Simulation summary

InGaZnO4 in the amorphous phase, O atom (bonded to 2 In and 2 Zn; 2.97 Å from the defect) at an O vacancy holding two H (charge 0; as two H on metals; the missing O was bonded to 1 In, 1 Ga and 1 Zn; nearest metals Ga at 1.8 Å, Zn at 2.2 Å, In at 2.3 Å, Zn at 2.8 Å and Ga at 3.6 Å) by DFT-r2SCAN (remark: not checked against measurements; a learned potential made the glass; includes a lasting rearrangement of the glass; with the core hole its sign may differ) -> initial-state ΔBE(O 1s) vs. the O mean in the defect-free film 0.42 eV, O 1s binding energy shift without final-state effects, relative to the same atom in the absence of the defect -0.02 eV
B2H6 adsorbed on Cl-terminated Si(100)-(2×1) with one Cl per dimer atom, coverage 0.85 per nm², intact by ωB97M-V//r²SCAN+rVV10 (remark: not checked against measurements) -> adsorption energy (negative if bound) -0.21 eV
TiN [Fm-3m], interstitial hydrogen, another low site, H next to 1 N, 1.00 Å from the nearest ideal N site by DFT-r2SCAN (remark: rough, from a coarse k-mesh) -> trace of the relaxation volume tensor 4.5 Å^3
clean (110) facet of Mo, Mo(C6H6)2 adsorbed on a full inhibitor layer of aniline (bound by aniline → C6H6N* + ½ H2; 2.6 per nm²), 1.54 nm² cell by optB88-vdW//r²SCAN+rVV10 (remark: not checked against measurements; a structure isn't fully relaxed) -> molecular adsorption energy (negative if bound) -0.71 eV
amorphous SiO2 with 4.1 OH/nm², bis(diethylamino)silane adsorbed, 1.45 nm² cell, gas at 10 Pa by transition-state theory on r²SCAN+rVV10 (remark: not checked against measurements; one patch of a glass that a learned potential made; the reference surface relaxed to a lower form; the slab has a lower form) -> log10 θ_mol,eq (fractional, non-reactive) at 250 °C -5.0
monoclinic HfO2, fluorine–nitrogen complex (F_O–N_O), charge -1, spin 1/2, on the O site with 4 Hf at a mean 2.20 Å and the O site with 3 Hf at a mean 2.08 Å, about C1 symmetry, nucleus: N with 4 Hf at 2.11 to 2.19 Å, part of the defect, 4.56 Å from the atom with the most spin by DFT-HSE06 -> smallest-magnitude principal value of the ¹⁴N hyperfine tensor 0.12 MHz, ¹⁴N HFC principal value Aii (second largest in magnitude) 0.17 MHz, A(¹⁴N) principal value (largest in magnitude) 0.36 MHz, core contribution to A_iso(¹⁴N) -0.03 MHz
V2IrB2 [Pnnm], r2SCAN structure, axes c < a < b by LAK -> specific Sharvin conductance, (111) plane 0.633 ×10¹⁵ S/m²
wurtzite GaN with Sc on 25% of the cation sites, (0001) film at +2% biaxial strain, one quasi-random Ga36Sc12N48 cell by DFT (LDA) (remark: not checked against measurements) -> piezoelectrically stiffened longitudinal sound velocity along the c axis 6.99 km/s
hydroxylated (0001) surface of α-Al2O3 with a bridging OH density of 15.3 nm⁻², F atom (bonded to Ti; one of 2 alike) of intact adsorbed TiF4, coverage 0.73 per nm² by PBEsol ΔSCF on r²SCAN+rVV10 geometries (remark: not checked against measurements) -> F 1s XPS chemical shift referenced to the F atom bonded to Ti in the free TiF4 molecule -3.37 eV
Ga-doped wurtzite ZnO with Ga on 8.33% of cation sites and charge-compensating vacancies on 4.17% of cation sites, stress-free, one quasi-random Zn42Ga4O48 cell by DFT-PBEsol (remark: the same calculation in r2SCAN+rVV10 missed its lab check; the gap is narrow, which makes responses unsure) -> ε∞ (E ⊥ c) 5.00, ε∞ (E ∥ c) 5.07
Ge–Ge bond cleavage in Ge(GeH3)(SiH3)(OH)-GeH3 (SiGe cluster model) by H2O in aqueous solution, 3 further explicit waters, in pure water, direct path with no adduct by LC-ωPBE-D3(BJ)/SMD//B3LYP-D4 (remark: this method missed its lab check) -> free energy of the pre-reaction complex with respect to the isolated reactants at 25 °C 14.7 kJ mol⁻¹, Gibbs energy of the transition state relative to the separated reactants (Ge-O forms, Ge-Ge breaks and H transfer, 25 °C) 158.0 kJ/mol, relative Gibbs energy of the post-reaction complex (25 °C, separated reactants as zero) 15.1 kJ mol⁻¹
Ru(CH3NC(CH2)NCH3) adsorbed on Ru(10-11) by RPBE//rev-vdW-DF2 (remark: the same calculation in rev-vdW-DF2 missed its lab check) -> E_form using solid Ru and CH4, NH3 and H2 gases as references 5.89 eV
reaction Pt(MeCp)(CH3)2* → Pt(CH3)2* + (MeCp)* on Pt(111) by RPBE//rev-vdW-DF2 (remark: this method puts whole depositions too far uphill) -> reaction energy E_rxn, non-interacting separate adsorbates -0.53 eV
α-GeTe [R3m], copper incorporated on the germanium sublattice by DD-RSH-CAM + a hydrogenic model with r²SCAN's band mass (remark: spin-orbit coupling matters here, and is left out; less sure for a partly filled d or f shell; this method missed its lab check) -> ε(0/-) − Ev 0.00 eV, Ec − ε(0/-) 0.55 eV
Al3Zr [I4/mmm], Al on Zr's site paired with one Zr vacancy, D023 structure by DFT-r2SCAN (remark: not checked against measurements) -> Eb (energy cost of separating the pair) for Zr vacancy and Al on Zr's site 0.08 eV
adlayer of acac on Al-terminated RuAl(100), 1.61 nm² cell, acac: acetylacetonate by rev-vdW-DF2 -> electron work function at a surface coverage of 0.6 nm⁻² 3.80 eV, average Bader charge per adsorbate at a coverage of 0.6 nm⁻² -2.34 e, electron work function at a surface coverage of 2.5 nm⁻² 2.97 eV, average Bader charge per adsorbate at a coverage of 2.5 nm⁻² -1.40 e, electron work function at a surface coverage of 3.1 nm⁻² 2.82 eV, average Bader charge per adsorbate at a coverage of 3.1 nm⁻² -1.36 e
(Sr, Ge)-codoped w-AlN with Sr on 8.33% and Ge on 8.33% of cation sites, stress-free, one quasi-random Al40Sr4Ge4N48 cell by DFT-PBEsol (remark: the same calculation in r2SCAN+rVV10 missed its lab check) -> kt² 5.7 %
cubic In2O3, gallium–oxygen complex (Ga_In–O_i), charge +2, on the In site with 6 O at 2.13 to 2.23 Å, atom: Ga with 5 O at 1.89 to 2.01 Å, part of the defect by r²SCAN ΔSCF (remark: such values missed their lab check, which had only other elements) -> Ga 2p core-level shift with respect to Ga_In in the 0 charge state 1.31 eV, initial-state Ga 2p binding-energy shift with respect to the Ga_In defect with charge 0 1.34 eV, core-hole screening contribution to the Ga 2p binding-energy shift with respect to substitutional Ga_In with charge 0 -0.03 eV
FeCl2(H2O)4(aq) = FeCl2(OH)(H2O)⁻ + 2 H2O + H⁺ by LC-ωPBE-D3(BJ)/SMD//B3LYP-D4 with no outer waters and a literature proton hydration energy (remark: the same calculation in ωB97M-V/SMD missed its lab check; the method's mean absolute error on like measurements is 4.1 log units) -> acidity constant pK_a at 25 °C 6.8
AlN, interstitial nickel, charge +2, 2 unpaired electrons, no free-carrier scattering, averaged over directions by HSE06 (partly with r²SCAN force constants) + T-matrix and Boltzmann transport (remark: the same calculation in r2SCAN missed its lab check on dopants that give free carriers; the defect's scattering is probably a little low; leaves out scattering by the defect's spin or reorientation) -> n_defect for a 10% reduction in κL at 300 K 5.7e+18 cm^-3, n_defect for a 50% reduction in κL at 300 K 7.7e+19 cm^-3
polar Pca2₁ ZrO2 containing Dy on 6.25% of cation sites together with compensating O-site vacancies on 1.56% of O sites, stress-free, one quasi-random Zr30Dy2O63 cell, single domain, axis 1 the long one and 3 along the polarization as counted from fluorite by DFT-r2SCAN (remark: not checked against measurements) -> elastic modulus C11 337 GPa, elastic modulus C22 372 GPa, elastic modulus C33 370 GPa, elastic modulus C23 124 GPa, elastic modulus C13 104 GPa, elastic modulus C12 134 GPa
unpassivated W(110) surface, reaction Cl* + H* → HCl (ligand's removal by adsorbed hydrogen; following HCl → Cl* + H*), 1.13 nm² cell by RPBE//r²SCAN+rVV10 (remark: not checked against measurements) -> ΔE‡ 2.15 eV, reverse barrier from the adsorbed products 0.01 eV, overall barrier height, largest energy difference between any state and a later, higher one, counting desorption 2.15 eV
gas-phase dissociation AsMe2Ph → AsMe2 + Ph by ωB97M-V//ωB97X-D3(BJ) (remark: not checked against measurements) -> BDE at 0 K 3.22 eV
alpha-Si3N4 [P31c], C on Si's site, on the 6c site with 4 N neighbours at a mean 1.74 Å by r²SCAN with HSE06 band edges -> most positive stable charge 0.00 e, q_min (lowest stable charge state) -2 e
amorphous Si3N4 with 4.3 NH2 and 4.3 NH per nm² versus amorphous SiO2 with 4.1 OH per nm², initial uptake of bis(cyclopentadienyl)dihydridomolybdenum with no inhibitor, precursor at 10 Pa by transition-state theory on ωB97M-V//r²SCAN+rVV10 (no better than guessing on published processes) (remark: r2SCAN+rVV10 missed its lab check on sticking probabilities; first steps on ideal surfaces, not a film's selectivity; one patch of a glass that a learned potential made; the limits are for a further step that takes 1 s or no time; the slab has a lower form; this approach missed its lab check on selectivity; uptake on SiO2 may be too high) -> log₁₀ of uptake rate on Si3N4 over SiO2 (lower limit, 150 °C) -26.4, log10(r_Si3N4/r_SiO2) upper bound (150 °C) -19.0
gas-phase reaction SiF3(OtBu) → SiF2(OtBu) + F by ωB97M(2)//PBE0-D3(BJ) -> BDE_298 680.0 kJ mol⁻¹
amorphous oxide with a metal composition of In:Ga:Zn = 2:1:3, Zn atom (bonded to 4 O at 1.96 to 2.08 Å), defect-free, quenched sample 1 by r²SCAN with semicore states (remark: such values missed their lab check; a learned potential made the glass; the sign means little, as η is near 1) -> electric quadrupole interaction constant C_Q(⁶⁷Zn) 19.1 MHz
solution-phase reaction Si(CH3)4 + HF → CH4 + SiF(CH3)3 (solvent: water), undissociated molecules at 1 mol/L in pure water, no explicit solvent by r²SCAN-D4/SMD//B3LYP-D4 (remark: checked against only a few measurements; the continuum hydrates HF too weakly) -> free-energy change ΔG from reactants to products at 25 °C -149.8 kJ mol⁻¹
slab model of the orthorhombic Pca21 Hf0.5Zr0.5O2 (101) surface (free-standing, 8 cation layers), polar axis c, Hf and Zr in alternate planes, at +1.5% biaxial strain, bare by HSE06 on r²SCAN+rVV10 geometries (remark: not checked against measurements; it may have no barrier to the lower form; only metastable; the k-mesh can miss a band edge) -> ionization energy I at the face with positive polarization charge 5.65 eV, ionization potential of the negatively polarized surface 7.39 eV, electron affinity (EA) on the face with positive polarisation charge 1.54 eV, EA of the negatively polarized surface 3.28 eV, theoretical band-gap energy (counting any surface states) 4.1 eV
the reaction CCCCC* → CCC* + C2* on Si-terminated tetragonal WSi2(112) by rev-vdW-DF2 (remark: this method missed its lab check; the surface itself rearranges) -> activation energy from the adsorbed reactant 2.00 eV
the reaction SiH2Cl2* → SiH2Cl* + Cl* on Rh(211) by r²SCAN+rVV10//rev-vdW-DF2 (remark: not checked against measurements; a bond is so stretched that an adsorbate may be little more than its pieces; the slab's lower magnetic state isn't used) -> reaction energy E_rxn, non-interacting separate adsorbates -2.47 eV
(111) facet of CaF2, reaction Ca(acac)* + F* → Ca vacancy + CaF(acac)(g) at a top Ca atom (originally bonded to 7 F), 1.52 nm² cell by RPBE//r²SCAN+rVV10 (remark: not checked against measurements) -> desorption energy of the volatile etch product 3.23 eV